First-principles data

| Formula | Symmetry | Functional | G [GPa] | Tensile modulus [GPa] |
|---|---|---|---|---|
| triclinic Mg2Zn3(Br3)2(OH)8 | No. 2 | r²SCAN+rVV10 | 11 | 30 |
| NaCuS2 | C2/m | r²SCAN | 13 | 35 |
| tetragonal CaSb2O4 | No. 135 | r²SCAN | 15 | 39 |
| rhombohedral Pt3Hf4SnS16 | No. 166 | r²SCAN+rVV10 | 24 | 61 |
| tetragonal RuIrBe2GaGe | No. 99 | r²SCAN | 126 | 313 |
| Rb2TiAl2P4 | P42/mcm | r²SCAN+rVV10 | 25 | 62 |
| BiSc2Te3 | P-3m1 | r²SCAN+D4 | 16 | 40 |
| rhombohedral PbHfTiSnO6 | No. 160 | r²SCAN | 48 | 128 |
| cubic YAu2Sn | No. 225 | r²SCAN | 16 | 46 |
| hexagonal Mg2TaN2 | No. 194 | r²SCAN+rVV10 | 69 | 178 |
| monoclinic Na2CuAuO4 | No. 10 | r²SCAN+U | 32 | 84 |
| monoclinic In2Te3Se2 | No. 12 | r²SCAN+rVV10 | 11 | 28 |
| hexagonal Mg2AlB6 | No. 191 | r²SCAN | 133 | 317 |
| Rb3AsTe3 | C2/c | r²SCAN+rVV10 | 8 | 20 |
| rhombohedral MgSi2C2 | No. 166 | r²SCAN | 147 | 341 |
| monoclinic MoReGe3As | No. 8 | r²SCAN | 104 | 256 |
| tetragonal Ba2Ca2Zn3As3F5 | No. 129 | r²SCAN | 33 | 83 |
| LiGaGe2Si5As2 | P1 | r²SCAN+rVV10 | 33 | 85 |
| trigonal NaLiCdTe2 | No. 156 | r²SCAN+rVV10 | 14.2 | 36.4 |
| triclinic Y4CoSc3W4O24 | No. 1 | r²SCAN+rVV10 | 69 | 177 |
| B19 WIr | Pmma | r²SCAN | 197 | 499 |
| BiNOF6 | P-1 | r²SCAN+rVV10 | 11 | 28 |
| monoclinic RbSb3Se5 | No. 14 | r²SCAN+rVV10 | 11 | 28 |
| hexagonal YHfTaB6 | No. 183 | r²SCAN | 227 | 518 |